Computed values

2H-aluminum nitride, Ge-on-Al substitution neighboring a Ti-on-Al substitution, charge -1, spin 1/2, about Cs symmetry, nucleus: Al with 4 N at 1.83 to 1.91 Å, 3.29 Å from the atom with the most spin, mean of 2 alike | HSE06 (remark: the isotropic part lacks core polarization) | isotropic hyperfine parameter a for ²⁷Al: 8.22 MHz | ²⁷Al dipolar hyperfine coupling b (A∥ = a_iso + 2b): 0.76 MHz